Calculated properties

Experimentally, ErH3O3 (P63/m) has a formation enthalpy of -326.8 kcal/mol (298 K). MACE-MPA-0 (machine-learned potential) predicts that ErH3O3 (P63/m) (remark: not the ground state) has an E_f of -2.13 eV atom⁻¹.

PBEsol+DMFT gives iron-site copper (Cu_{Fe}) in tetragonal FeRhNi2 (P4/mmm, tetragonal) (doped with 25% copper) a long-time d-shell moment in the paramagnet (maximum over sites) of 2.448 μB and a maximum short-time (τ = 0) d-shell moment of 2.728 μB.

PET-OMat-S (machine-learned potential) gives the (010) facet of wurtzite-derived CdGeN2 (slab thickness = 3.4 Å) a specific surface energy of 1.17 J m⁻².

HSE predicts that molybdenum-site tantalum (Ta_{Mo}) in tetragonal MoPd6Al (P4/mmm, tetragonal) (on 1 of 4 sublattice sites) has an average DOS within approximately ±0.4 eV of the Fermi level of 0.251 states/eV per atom, a DOS spin polarization near EF of 41.21 %, a net spin magnetization integrated over the cell of 5.071 μB and a largest local magnetic moment (spin contribution) of 1.604 μB.

BEEF-vdW predicts that tetragonal Pd7CuP2 (I4/mmm, tetragonal) (remark: doubtful) has an average DOS within approximately ±0.2 eV of the Fermi level of 0.504 states/eV per atom.

MACE-MPA-0 (machine-learned potential) predicts that the (10-10) facet of rhombohedral ordered Cd0.5Hg0.5S (R-3m, rhombohedral) (slab thickness = 7.1 Å) has a specific surface energy of 0.10 J m⁻².

GGA-PBEsol gives a neutral vacant hafnium site (Va_{Hf}) in cubic HfVCo4 (F-43m, cubic) (24 atoms/cell) a mean outward NN displacement Δr around the defect of -0.116 Å and a maximum host-atom displacement of 0.394 Å.

HSE gives the (100) facet of tetragonal Ba2TiSe4 (I4/mmm, tetragonal) (slab thickness = 12.3 Å) (remark: doubtful: it includes the strain energy of another functional's geometry) a specific surface energy of 0.40 J m⁻².

HSE gives the (010) facet of monoclinic W2CoNi (C2/m, monoclinic) (slab thickness = 5.5 Å) a calculated VBM–CBM gap of 0.00 eV.

HSE gives the (001) facet of orthorhombic Ru5PdGa6 (Immm, orthorhombic) (slab thickness = 12.7 Å) (remark: doubtful: it includes the strain energy of another functional's geometry) a specific surface energy of 2.09 J m⁻².

r²SCAN gives LuSc5Ru4Al2 (I4/mmm) a calculated VBM–CBM gap of 0.00 eV.

PET-OMat-S (machine-learned potential) predicts that a neutral C vacancy in Si3CGe2 (Imm2) (30-atom cell, from the pure elements) has an energy of formation of 0.79 eV.